Calculated properties

Crystal	Space group	System	Method	Remark	Result
gaseous MgCp	-	name: (cyclopentadienyl)magnesium	binary-encounter-Bethe (BEB) theory on G0W0 levels//ωB97X-D3(BJ)	not checked against measurements	energy of the electron-impact ionisation cross-section maximum 62 eV
β-Ga2O3	C2/m	Sr on Ga's site, on the Ga site with 6 O neighbours at a mean 2.00 Å, net spin 1 μB at charge +2 and 2 μB at charge +1	DD-r²SCAN	the same atoms are lower as another defect; the spin is unsure; may be a broken-symmetry spin state; the host also self-traps holes; such values missed their lab check	vertical optical transition energy for hole ionization at q = +2 2.31 eV
scission of surface-bound Hf(NH2)Br4 into surface-bound HfBr4 and NH2 on the Hf/N termination of HfN(100)	-	-	RPBE//rev-vdW-DF2	this method puts whole depositions too far uphill	energy of reaction with all species adsorbed separately 0.31 eV
diamond cubic Si	Fd-3m	interstitial Be, charge +1, spin 1/2, about D3d symmetry, nucleus: Si with 4 Si at 2.35 to 2.36 Å, 5.24 Å from the atom with the most spin, mean of 12 alike	HSE	-	net spin within the atom's Voronoi cell 0.008 electrons; p-orbital spin population in the atom's PAW sphere 0.002 electrons
bare Ir(111)	-	Si atom (in C4H12N2Si; bonded to 2 N, and to 2 Ir of the surface) of reacted SiH2(NMe2)2 (split into C4H12N2Si (on Ir) and 2 × H (on Ir)), coverage 0.98 per nm²	r²SCAN ΔSCF on r²SCAN+rVV10 geometries	its lab check passed, but had no case like this; other products may be lower	Si 2p3/2 core-level binding energy relative to EF (calibrated against one experimental peak) 99.94 eV
the gas-phase dissociation As(OH)(OiPr)2⁻ (in loosely held pieces) → As(OiPr)2⁻ + OH	-	-	ωB97M-V//ωB97X-D3(BJ)	not checked against measurements	dissociation energy at 0 K 3.21 eV
cubic trinickel silicide	Pm-3m	one S atom captured by the Ni monovacancy	PBEsol on rescaled r²SCAN geometries	not checked against measurements; the small cell strains the interstitial, raising its energy	common logarithm of the vacancy content per matrix atom that puts half of the S in S–vacancy complexes at 100 °C -50.1; common logarithm of the vacancy content per matrix atom that puts half of the S in S–vacancy complexes at 400 °C -28.2; common logarithm of the vacancy content per matrix atom that puts half of the S in S–vacancy complexes at 800 °C -18.0
m-hafnium oxide	-	In–Nb complex (InHf–NbHf), charge -1, spin 1/2, about C1 symmetry, nucleus: Hf with 7 O at 2.04 to 2.24 Å, 4.05 Å from the atom with the most spin	HSE	-	net spin within the atom's Voronoi cell 0.003 electrons; d-orbital spin population in the atom's PAW sphere 0.003 electrons
HfSiO4	I41/amd	Y on Hf's site next to a vacancy of O, in its lowest form at each charge	r²SCAN	not checked against measurements	min eig(Pij), elastic dipole tensor, q = -1, EF − E_VBM = 0 (positive for expansion) 3.1 eV; second-largest principal value of the elastic dipole tensor Pij at q = -1 with the Fermi level at the valence band edge (positive sign for expansion) 8.8 eV; largest elastic dipole eigenvalue at charge -1, Fermi energy at the valence-band maximum (positive if the lattice expands) 9.3 eV
ZrSiO4	I41/amd	Se on O's site	HSE	a charge may not be stable; the host's gap may be too narrow	(4+/3+) transition level above the valence band 2.08 eV; (4+/3+) transition level below the conduction band 4.38 eV; (3+/2+) triple donor level above the valence band 2.14 eV; (3+/2+) triple donor level below the conduction band 4.32 eV
AlN with dual cation substitution by Zn (16.7%) and Ti (16.7%) in the layered-hexagonal (h-BN-type) phase, layers held planar	-	clamped to the wurtzite phase's (0001) plane at 0% biaxial strain, one quasi-random Al32Zn8Ti8N48 cell	r²SCAN+rVV10	-	CN_eff(Al) 3.5; mean interatomic distance from Al to its bonded neighbors 1.831 Å; CN_eff(Zn) 3.5; mean interatomic distance from Zn to its bonded neighbors 1.927 Å; CN_eff(Ti) 3.8; mean interatomic distance from Ti to its bonded neighbors 1.894 Å
B4 zinc oxide	-	Ag–vacancy complex (AgZn–VO), charge +2, spin 1/2, about Cs symmetry, nucleus: Ag with 3 O at 2.04 to 2.13 Å, part of the defect and with the most spin	HSE	transition-metal guests' couplings missed their lab check; the orbital term is left out, and may be large	isotropic component of the silver-107 hyperfine tensor 92.5 MHz; ¹⁰⁷Ag dipolar hyperfine coupling T (A∥ = a_iso + 2T) 27.2 MHz